Simulation summary

| formula | symmetry | method | remark | Pugh's ratio B/G | longitudinal wave velocity [km s⁻¹] | v$_t$ [km s⁻¹] | average sound velocity [km s⁻¹] | T$_{Debye}$ [K] | glass limit of κ$_{lat}$ [W/(m·K)] |
|---|---|---|---|---|---|---|---|---|---|
| Ca2GeSiN4 | I-4 | DFT-r2SCAN | - | 1.94 | 7.70 | 4.26 | 4.74 | 608 | 1.7 |
| InNb4O5F | P4/mmm | DFT-r2SCAN | metallic, and in good metals electrons carry most of the heat | 1.86 | 6.47 | 3.62 | 4.03 | 504 | 1.3 |